{"compound": "the gas-phase dissociative ionization e⁻ + AuCl → Au + Cl⁺ + 2 e⁻", "method": "r2SCAN-D4//ωB97X-D3(BJ)", "remark": "not checked against measurements", "thermochemical threshold Eth(0 K) [eV]": 16.08}
{"compound": "the gas-phase ion-pair formation e⁻ + AlMe2(acac) → AlMe(acac)⁺ + CH3⁻ + e⁻", "system": "acac: acetylacetonato", "method": "B2GP-PLYP-D3(BJ)//ωB97X-D3(BJ)", "remark": "not checked against measurements", "thermochemical threshold Eth(0 K) [eV]": 8.59}
{"compound": "electron-impact fragmentation of CoClBr2 gas into the cation CoBr2⁺ and the atomic anion Cl⁻", "method": "B2GP-PLYP-D3(BJ)//ωB97X-D3(BJ)", "remark": "not checked against measurements; a ground state's spin is unsure", "thermochemical threshold Eth(0 K) [eV]": 8.32}
{"compound": "gas-phase ion-pair formation e⁻ + PH2Me → PHMe⁺ + H⁻ + e⁻", "method": "ωB97M-V//ωB97X-D3(BJ)", "remark": "not checked against measurements", "thermochemical threshold Eth(0 K) [eV]": 11.23}
{"compound": "the gas-phase dissociative electron attachment e⁻ + SeH(NMe2) → SeH⁻ + NMe2", "method": "r2SCAN-D4//ωB97X-D3(BJ)", "remark": "not checked against measurements", "thermochemical threshold Eth(0 K) [eV]": -0.30}
{"compound": "electron-impact fragmentation of MoO2Br gas into the cation MoO2⁺ and the atomic anion Br⁻", "method": "r2SCAN-D4//ωB97X-D3(BJ)", "remark": "not checked against measurements", "thermochemical threshold Eth(0 K) [eV]": 9.36}
{"compound": "gas-phase dissociative electron attachment e⁻ + GeCl2(NMe2) → GeCl2 + NMe2⁻", "method": "PBE0-D3(BJ)//ωB97X-D3(BJ)", "remark": "not checked against measurements", "thermochemical threshold Eth(0 K) [eV]": 0.85}
{"compound": "dissociative electron attachment to gas-phase GeHI yielding I⁻ and GeH", "method": "CCSD(T)//ωB97X-D3(BJ)", "remark": "not checked against measurements", "thermochemical threshold Eth(0 K) [eV]": -0.21}
{"compound": "electron-impact fragmentation of NHBr gas into the cation NBr⁺ and the atomic anion H⁻", "method": "B2GP-PLYP-D3(BJ)//ωB97X-D3(BJ)", "remark": "not checked against measurements; spin-contaminated", "thermochemical threshold Eth(0 K) [eV]": 13.44}
{"compound": "dissociative electron attachment to gas-phase InH2(OH) yielding H⁻ and InH(OH)", "method": "r2SCAN-D4//ωB97X-D3(BJ)", "remark": "not checked against measurements", "thermochemical threshold Eth(0 K) [eV]": 2.12}
{"compound": "reaction GeH(NH2)3(g) + e⁻ → GeH(NH2)2(g) + NH2⁺(g) + 2e⁻", "method": "B2GP-PLYP-D3(BJ)//ωB97X-D3(BJ)", "remark": "not checked against measurements", "thermochemical threshold Eth(0 K) [eV]": 14.79}
{"compound": "gas-phase dissociative ionization e⁻ + SiMe3(OPh) → SiMe3 + OPh⁺ + 2 e⁻", "method": "PBE0-D3(BJ)//ωB97X-D3(BJ)", "remark": "not checked against measurements", "thermochemical threshold Eth(0 K) [eV]": 12.81}
{"compound": "gas-phase dissociative electron attachment e⁻ + SiH3(hfac) → SiH3 + hfac⁻", "system": "hfac: hexafluoroacetylacetonato", "method": "r2SCAN-D4//ωB97X-D3(BJ)", "remark": "not checked against measurements", "thermochemical threshold Eth(0 K) [eV]": -0.16}
{"compound": "gas-phase EI fragmentation RhCl2Br + e⁻ → [RhClBr]⁺ + Cl + 2e⁻", "method": "CCSD(T)//ωB97X-D3(BJ)", "remark": "not checked against measurements; a ground state's spin is unsure", "thermochemical threshold Eth(0 K) [eV]": 11.97}
{"compound": "the gas-phase dissociative ionization e⁻ + TiCl2Br2 → TiClBr2⁺ + Cl + 2 e⁻", "method": "r2SCAN-D4//ωB97X-D3(BJ)", "remark": "not checked against measurements", "thermochemical threshold Eth(0 K) [eV]": 12.62}
{"compound": "reaction MnBr(CO)3(g) + e⁻ → MnBr(CO)2(g) + CO⁺(g) + 2e⁻", "method": "r2SCAN-D4//ωB97X-D3(BJ)", "remark": "not checked against measurements", "thermochemical threshold Eth(0 K) [eV]": 15.49}